First-principles data

Crystal & Space group & Case & Functional & Density of states within about 0.4 eV of the Fermi level [states/eV per atom] \\
\hline
r-TiAl2 & - & - & DFT-LDA & 0.461 \\
Pd2AuTe6 & P-31m & P-31m-ordered, unlike-pair fraction 67% & HISS & 0.410 \\
Al8SiCN4S2 & Amm2 & uniaxial strain ∥ [100]: -3% & BLYP & 0.119 \\
Ge3Si6C5 & R3m & pressure: 2 GPa & DFT-LDA & 0.252 \\
Y3As4 & I-43d & - & HSEsol & 0.521 \\
WNbSeTe3 & P3m1 & strained +0.75% in shear between [1-100] and [11-20] & DFT-LDA & 0.495 \\
La6SbBi5 & C2/m & uniaxial strain ∥ [100]: +1.5% & vdW-DF & 0.192 \\
V5B6 & Cmmm & +2.4% biaxial strain parallel to (001) & DFT-LDA & 0.400 \\